DFT results

At the DFT-LDA level, an isolated sheet of calcium chloride (+1.5% in-plane uniaxial strain perpendicular to the shortest lattice vector) (remark: doubtful) shows a CBM effective mass of 0.94 m0. At the GGA-PBEsol level, cerussite (lead carbonate) shows a CBM effective mass of 0.64 m0. According to GGA-PBE, MoSeTe (space group P-6m2) has a CBM effective mass of 0.71 m0. At the GGA-PBE level, cubic disodium tungstate (space group Fd-3m) shows a CBM effective mass of 0.54 m0.